A neutral Cl interstitial in BaZnCl4 (Pbcn) (24-atom cell, from the pure elements) was studied in r2SCAN+D4 (remark: doubtful: it includes the strain energy of another functional's geometry), where its E_f equals 0.7 eV.